First-principles data

Within rev-vdW-DF2, CH₂CNH adsorbed on the Al/Ru termination of RuAl(110) is found to have a ΔE_ZPE,ads of 0.08 eV, a Bader net charge Q_ads of -0.92 e, an adsorbate-induced work function change, one adsorbate per 1.01 nm² of -0.46 eV and a wavenumber of the stiffest harmonic adsorbate mode of 3352 1/cm.
adsorbed SiH₃OCH(CH₃)₂ on Si–Ti-terminated C54-TiSi₂(131) (lattice constants ordered a < b < c) was studied in rev-vdW-DF2 (remark: some starts fell apart, so it may be short-lived), where its ΔE_ZPE,ads equals -0.02 eV, its Bader net charge Q_ads equals -0.64 e, its adsorbate-induced work function change, one adsorbate per 1.11 nm² equals -0.44 eV and its wavenumber of the stiffest harmonic adsorbate mode equals 3021 1/cm.
Within rev-vdW-DF2, C2H4 adsorbed on Al/Cu-terminated θ-CuAl2(101) is found to have a ΔE_ZPE,ads of 0.01 eV, a Bader net charge Q_ads of -1.27 e, an adsorbate-induced work function change, one adsorbate per 1.41 nm² of -0.06 eV and a wavenumber of the stiffest harmonic adsorbate mode of 2957 1/cm.
Within rev-vdW-DF2, Ni(dmap)2 adsorbed on Al-terminated Ni2Al3(10-11) (dmap: 1-dimethylamino-2-propoxide) is found to have a ΔE_ZPE,ads of 0.01 eV, a Bader net charge Q_ads of -3.23 e, an adsorbate-induced work function change, one adsorbate per 1.93 nm² of -1.13 eV and a wavenumber of the stiffest harmonic adsorbate mode of 3071 1/cm.